crystal & symmetry & theory & energy of formation [eV/atom] \\
\hline
orthorhombic HfNiB₂ & Pnma, No. 62 & r2SCAN meta-GGA & -0.78 \\
cubic LaTa₃ & Fm3̄m, No. 225 & r2SCAN meta-GGA & 0.56 \\